Simulation summary

Formula & Space group & System & Functional & Result \\
\hline
AlB$_5$N$_6$ & Cm & +0.8% biaxial strain in the (001) plane & GFN1-xTB (tight binding) & elastic strain energy 1.952 meV atom⁻¹; direction-averaged in-plane stress σ$_{ip}$ (positive for tension) 5.770 GPa \\
RuFe$_2$Pt & P4/mmm & -1.6% uniaxial strain along [110] & PBEsol & net magnetization 0.0 μB/atom \\